Calculated properties

C16H14CaN2O4 in C2/c, (11-1) surface, ending in O (out of COH2) over H, half a plane of H, CH2 (out of COH2) and C3OH
functional: r2SCAN+rVV10
direction-averaged surface stress (tensile positive): 0.2 N/m

GaNiBi₂O₆(0001) surface in #146, terminated by Bi over 3 O, from the bulk band edges
functional: HSE06
CBM depth below vacuum: 3.8 eV